* Re(0001) (clean surface), ordered monolayer of the carboxylic acid C19H38O2 (R-COOH → RCOO* + ½ H2, R = octadecyl): rev-vdW-DF2 (remark: not checked against measurements; a small difference, which magnifies errors) ΔE per added molecule (3.81 → 4.36 molecules/nm², ΔE < 0 favorable) -3.0 eV, ΔE per added molecule (4.36 → 5.08 molecules/nm², ΔE < 0 favorable) -2.3 eV
* Ti(0001) (clean surface), ordered monolayer of the thiol C12H26S (R-SH → RS* + ½ H2, R = dodecyl): rev-vdW-DF2 (remark: not checked against measurements; r2SCAN+rVV10's magnetism here may be an artefact; a small difference, which magnifies errors; at one density or more, without spin, though the layer may be magnetic) ΔE per added molecule (3.85 → 4.49 molecules/nm², ΔE < 0 favorable) -2.9 eV, ΔE per added molecule (4.49 → 5.39 molecules/nm², ΔE < 0 favorable) -4.0 eV
* hydroxylated monoclinic HfO2(-111), with 2.3 terminal OH and 2.3 bridging OH per nm², ordered monolayer of the silanetriol C18H40O3Si (O-H* + R-Si(OH)3 → O-Si(OH)2R* + H2O, R = octadecyl): BEEF-vdW on rev-vdW-DF2 geometries (remark: not checked against measurements; the silanes aren't cross-linked; a small difference, which magnifies errors; at one density or more, protons moved, so the layer isn't quite the equation's product; at one density or more, includes a rearrangement of the surface) ΔE per added molecule (2.29 → 4.58 molecules/nm², ΔE < 0 favorable) -0.2 eV
* alpha-phase Al2O3 with a clean exposed (1-102) plane, ordered monolayer of the amine C12H27N (R-NH2 → RNH2*, R = dodecyl): rev-vdW-DF2 (remark: not checked against measurements; a small difference, which magnifies errors) ΔE per added molecule (2.74 → 4.11 molecules/nm², ΔE < 0 favorable) -2.8 eV
* pristine (110) face of RuO2, ordered monolayer of the carboxylic acid C5H10O2 (R-COOH → RCOO* + H*, R = butyl, H* on a surface anion): BEEF-vdW on rev-vdW-DF2 geometries (remark: not checked against measurements; r2SCAN+rVV10's magnetism here may be an artefact; a small difference, which magnifies errors; at one density or more, without spin, though the layer may be magnetic) ΔE per added molecule (2.55 → 3.40 molecules/nm², ΔE < 0 favorable) -0.8 eV
* bare RuAl(110), ordered monolayer of the carboxylic acid C12H25NO2 (R-COOH → RCOO* + ½ H2, R = 11-aminoundecyl): BEEF-vdW on rev-vdW-DF2 geometries (remark: not checked against measurements; r2SCAN+rVV10's magnetism here may be an artefact; a small difference, which magnifies errors) ΔE per added molecule (3.19 → 3.99 molecules/nm², ΔE < 0 favorable) -2.7 eV, ΔE per added molecule (3.99 → 5.32 molecules/nm², ΔE < 0 favorable) -1.3 eV
* bare Ta(110), ordered monolayer of the phosphonic acid C6H7O3P (R-PO(OH)2 → RPO3H* + ½ H2, R = phenyl): BEEF-vdW on rev-vdW-DF2 geometries (remark: not checked against measurements; a small difference, which magnifies errors; at one density or more, a proton has passed between the heads, so the equation gives their average form; at one density or more, a ring has leant over, and binds through its carbons) ΔE per added molecule (4.35 → 5.21 molecules/nm², ΔE < 0 favorable) -0.7 eV
* pristine (100) face of MgO, ordered monolayer of the phosphonic acid C4H11O3P (R-PO(OH)2 → RPO3H* + H*, R = butyl, H* on a surface anion): BEEF-vdW on rev-vdW-DF2 geometries (remark: not checked against measurements; a small difference, which magnifies errors; at one density or more, protons moved, so the layer isn't quite the equation's product; at one density or more, the molecules pull a cation off the surface, and may etch it) ΔE per added molecule (3.79 → 4.55 molecules/nm², ΔE < 0 favorable) -4.6 eV
* Co(0001) (clean surface), ordered monolayer of the phosphonic acid C12H11O3P (R-PO(OH)2 → RPO3H* + ½ H2, R = biphenyl-4-yl): BEEF-vdW on rev-vdW-DF2 geometries (remark: not checked against measurements; a small difference, which magnifies errors) ΔE per added molecule (3.17 → 3.81 molecules/nm², ΔE < 0 favorable) -1.5 eV, ΔE per added molecule (3.81 → 4.76 molecules/nm², ΔE < 0 favorable) -0.1 eV
* bare wurtzite ZnO(10-10), ordered monolayer of C6H6O (R-OH → RO* + H*, R = phenyl, H* on a surface anion): r2SCAN+rVV10 on rev-vdW-DF2 geometries (remark: not checked against measurements; a small difference, which magnifies errors) ΔE per added molecule (2.39 → 2.98 molecules/nm², ΔE < 0 favorable) -2.5 eV, ΔE per added molecule (2.98 → 3.98 molecules/nm², ΔE < 0 favorable) -0.9 eV
* bare Ru(10-10), ordered monolayer of the carboxylic acid C13H26O2 (R-COOH → RCOO* + ½ H2, R = dodecyl): rev-vdW-DF2 (remark: not checked against measurements; a small difference, which magnifies errors) ΔE per added molecule (3.49 → 4.36 molecules/nm², ΔE < 0 favorable) -3.1 eV
* bare rutile TiO2(110), ordered monolayer of the carboxylic acid C8H8O2 (R-COOH → RCOO* + H*, R = benzyl, H* on a surface anion): rev-vdW-DF2 (remark: not checked against measurements; sensitive to the slab's thickness; a small difference, which magnifies errors; at one density or more, not every molecule is bonded to the surface; at one density or more, protons moved, so the layer isn't quite the equation's product) ΔE per added molecule (3.49 → 5.23 molecules/nm², ΔE < 0 favorable) -0.6 eV
* bare WC(0001), ending in W, ordered monolayer of the phosphonic acid C10H6F17O3P (R-PO(OH)2 → RPO3H* + ½ H2, R = 1H,1H,2H,2H-perfluorodecyl): rev-vdW-DF2 (remark: not checked against measurements; a small difference, which magnifies errors) ΔE per added molecule (2.28 → 2.73 molecules/nm², ΔE < 0 favorable) -3.7 eV, ΔE per added molecule (2.73 → 3.42 molecules/nm², ΔE < 0 favorable) -3.7 eV
* Al(111) (clean surface), ordered monolayer of the carboxylic acid C7HF5O2 (R-COOH → RCOO* + ½ H2, R = pentafluorophenyl): r2SCAN+rVV10 on rev-vdW-DF2 geometries (remark: not checked against measurements; a thicker slab binds a little more weakly; a small difference, which magnifies errors) ΔE per added molecule (2.90 → 3.63 molecules/nm², ΔE < 0 favorable) -3.4 eV, ΔE per added molecule (3.63 → 4.15 molecules/nm², ΔE < 0 favorable) -2.7 eV
* Ir(111) (clean surface), ordered monolayer of the phosphonic acid C12H11O3P (R-PO(OH)2 → RPO3H* + ½ H2, R = biphenyl-4-yl): rev-vdW-DF2 (remark: not checked against measurements; a thicker slab probably binds a little more strongly; a small difference, which magnifies errors) ΔE per added molecule (3.93 → 4.49 molecules/nm², ΔE < 0 favorable) -0.2 eV, ΔE per added molecule (4.49 → 5.24 molecules/nm², ΔE < 0 favorable) -1.2 eV
* bare Au(111), ordered monolayer of the sulfonic acid C8H18O3S (R-SO3H → RSO3* + ½ H2, R = octyl): rev-vdW-DF2 (remark: not checked against measurements; without the herringbone reconstruction; a small difference, which magnifies errors) ΔE per added molecule (3.43 → 3.92 molecules/nm², ΔE < 0 favorable) -1.0 eV, ΔE per added molecule (3.92 → 4.58 molecules/nm², ΔE < 0 favorable) -1.1 eV
* pristine (10-10) face of GaN, ordered monolayer of the sulfonic acid C10H5F17O3S (R-SO3H → RSO3* + H*, R = 1H,1H,2H,2H-perfluorodecyl, H* on a surface anion): optB88-vdW on rev-vdW-DF2 geometries (remark: not checked against measurements; a small difference, which magnifies errors) ΔE per added molecule (2.03 → 2.43 molecules/nm², ΔE < 0 favorable) -4.9 eV, ΔE per added molecule (2.43 → 3.04 molecules/nm², ΔE < 0 favorable) -5.6 eV
* Ag(111) (clean surface), ordered monolayer of the phosphonic acid C4H11O3P (R-PO(OH)2 → RPO3* + H2, R = butyl): rev-vdW-DF2 (remark: not checked against measurements; a small difference, which magnifies errors) ΔE per added molecule (3.47 → 3.97 molecules/nm², ΔE < 0 favorable) 1.4 eV, ΔE per added molecule (3.97 → 4.63 molecules/nm², ΔE < 0 favorable) 1.1 eV
* Pt(111) (clean surface), ordered monolayer of the alkyne C8H6 (R-C≡CH → RCC* + ½ H2, R = phenyl): rev-vdW-DF2 (remark: not checked against measurements; a small difference, which magnifies errors; at one density or more, includes a rearrangement of the surface) ΔE per added molecule (4.28 → 5.00 molecules/nm², ΔE < 0 favorable) -1.9 eV
* pristine (10-10) face of AlN, ordered monolayer of the thiol C4H10S (R-SH → RS* + H*, R = butyl, H* on a surface anion): optB88-vdW on rev-vdW-DF2 geometries (remark: not checked against measurements; a small difference, which magnifies errors) ΔE per added molecule (2.59 → 3.24 molecules/nm², ΔE < 0 favorable) -3.6 eV, ΔE per added molecule (3.24 → 4.32 molecules/nm², ΔE < 0 favorable) -3.1 eV
* pristine (110) face of NiAl, ordered monolayer of the phosphonic acid C11H23O3P (R-PO(OH)2 → RPO3H* + ½ H2, R = undec-10-enyl): optB88-vdW on rev-vdW-DF2 geometries (remark: not checked against measurements; a small difference, which magnifies errors) ΔE per added molecule (3.46 → 4.33 molecules/nm², ΔE < 0 favorable) -4.3 eV
* bare rutile SnO2(110), ordered monolayer of the carboxylic acid C9H18O2 (R-COOH → RCOO* + H*, R = octyl, H* on a surface anion): BEEF-vdW on rev-vdW-DF2 geometries (remark: not checked against measurements; sensitive to the slab's thickness; a small difference, which magnifies errors; at one density or more, not every molecule is bonded to the surface; at one density or more, protons moved, so the layer isn't quite the equation's product) ΔE per added molecule (3.11 → 4.66 molecules/nm², ΔE < 0 favorable) -0.7 eV
* Cu(110) (clean surface), ordered monolayer of the carboxylic acid C13H26O2 (R-COOH → RCOO* + ½ H2, R = dodecyl): optB88-vdW on rev-vdW-DF2 geometries (remark: not checked against measurements; a thicker slab binds a little more weakly; a small difference, which magnifies errors) ΔE per added molecule (3.72 → 4.46 molecules/nm², ΔE < 0 favorable) -2.8 eV, ΔE per added molecule (4.46 → 5.58 molecules/nm², ΔE < 0 favorable) -2.5 eV